Crystal; Space group; System; Functional; Remark; Result; measured
tetragonal Mg2ZrSnO6 (magnesium zirconium tin oxide); P4/mmm, no. 123; -; DFT-LDA; doubtful; mh* (harmonic average over directions) 1.453 m0; -
Bi2TeSe; P3m1; -; PBE+D3(BJ); -; average volume per atom 31.1 Å³ per atom; -
orthorhombic indium(I) iodide; Cmcm, no. 63; -; DFT (PBEsol); -; calculated bandgap 1.19 eV; -
WC-type tungsten mononitride; -; -0.8% uniaxial strain along [1-100]; AM05; -; "average DOS within approximately ±0.2 eV of the Fermi level 0.514 states/eV per atom; mean Fermi velocity ⟨vF⟩ 7.065 10⁵ m/s"; -
orthorhombic Au3NiSn4 intermetallic; Pmma, no. 51; -; MACE-MPA-0 (machine-learned potential); -; bulk elastic modulus 80 GPa; -
cubic gallium arsenide; -; -; DFT (PBEsol); doubtful: the gap is so narrow that the bands may be crossed or inverted; calculated minimum direct energy gap 0.089 eV; band gap 1.43 eV (bulk)
half-Heusler HfNiSi; -; +0.75% uniaxial strain along [001]; optB86b-vdW; -; average volume per atom 15.9 Å³ per atom; -
FeRu; P4/mmm; -1% uniaxial strain along [100]; DFT (PBE); doubtful; wavenumber of the lowest-lying optical phonon at the Brillouin zone centre (negative if imaginary) 118.9 cm⁻¹; -
hexagonal rubidium arsenide; -; -1% biaxial strain in the (0001) plane; DFT (PBE); doubtful; average DOS within approximately ±0.2 eV of the Fermi level 0.092 states/eV per atom; -
PbCdTe2; I4/mcm; at 1.5 GPa; r2SCAN meta-GGA; -; change in cell volume -3.308 %; -
2H β-gallium selenide; -; -; PBE+D3(BJ); -; calculated bandgap 0.85 eV; band gap 2.09 eV (hexagonal)
W2SeTe3; -; 2D form, +3% uniaxial strain in its plane, at right angles to a shortest lattice vector, other dimensions held; PET-OMat-S (machine-learned potential); -; "strain energy 8.095 meV atom⁻¹; 2D uniaxial stress σ (positive in tension) 2.397 N/m"; -
tetragonal Pt6GaPb intermetallic; P4/mmm, no. 123; -; r2SCAN meta-GGA; -; E_f -0.30 eV/atom; -
GeSb2Se4; -; 2D form, +1% uniaxial strain in its plane, at right angles to a shortest lattice vector; HSEsol; doubtful; electron affinity 4.89 eV; -
L12 Pt3Al; -; -; DFT (PBEsol); -; "elastic stiffness constant C44 130.6 GPa; νH 0.315; polycrystalline P-wave velocity 4.772 km s⁻¹; speed of sound (shear waves, polycrystal) 2.482 km s⁻¹; Debye temperature derived from elastic moduli 339.0 K"; -
monoclinic Cd4S3Se; C2/m, no. 12; -; SCAN; -; calculated bandgap 0.25 eV; -